* Sr₂CuAsP [Pmmn]: r²SCAN+rVV10 occupation n_3p per P atom 4.7, P 3p-band center vs. EF (occupied states) -2.04 eV
* Tl₂Pb₂NpO₆ [C2/m]: r²SCAN+U occupation n_6s per Tl atom 1.8, Tl 6s-band center vs. VBM (occupied states) -3.45 eV, occupation n_6p per Tl atom 0.6, Tl 6p-band center vs. VBM (occupied states) -2.82 eV, occupation n_6s per Pb atom 1.8, Pb 6s-band center vs. VBM (occupied states) -5.70 eV
* BaSr₂Mg₂In₂ [R3̄m]: r2SCAN meta-GGA occupation n_5p per Ba atom 6.0, Ba 5p-band center vs. EF (occupied states) -14.18 eV, occupation n_5s per In atom 1.6, In 5s-band center vs. EF (occupied states) -5.20 eV, occupation n_5p per In atom 3.9, In 5p-band center vs. EF (occupied states) -1.07 eV
* K₂MoO₂(P₂O₇) [C2/c]: r2SCAN meta-GGA occupation n_2p per O atom 4.9, O 2p-band center vs. VBM (occupied states) -2.43 eV
* V₃Ru₄Ge [Pmmm]: r2SCAN meta-GGA occupation n_4p per Ge atom 2.8, Ge 4p-band center vs. EF (occupied states) -5.06 eV
* HfGa₂Al [I4/mmm]: r2SCAN meta-GGA occupation n_3p per Al atom 1.8, Al 3p-band center vs. EF (occupied states) -4.02 eV
* Sc₄FeRu₃ [I4/mmm]: r2SCAN meta-GGA occupation n_3d per Sc atom 1.8, Sc 3d-band center vs. EF (occupied states) -1.85 eV, occupation n_3d per Fe atom 6.6, Fe 3d-band center vs. EF (occupied states) -2.58 eV, occupation n_4d per Ru atom 7.6, Ru 4d-band center vs. EF (occupied states) -1.81 eV
* RbZn₂InCl₆ [C2/c]: r²SCAN+rVV10 occupation n_5p per In atom 0.9, occupation n_3p per Cl atom 5.6, Cl 3p-band center vs. VBM (occupied states) -2.43 eV